Simulation summary

- non-crystalline Al$_2$O$_3$ carrying 7.2 OH per nm² of surface, C atom (in a molecule with no bond to the surface; bonded to 2 H, C and Ru; one of 2 alike) of intact adsorbed (2,4-dimethylpentadienyl)(ethylcyclopentadienyl)ruthenium, coverage 0.90 per nm²: r2SCAN+rVV10 (remark: one small patch, and a learned potential made the glass; the surface is metastable, as it has a lower form) minimum bond distance r$_{min}$(C–H) 1.08 Å, largest bonded C–H distance 1.09 Å, d(C–C) 1.43 Å, C–Ru bond length 2.17 Å, vertical distance above the highest heavy atom of the adsorbate-free surface 2.2 Å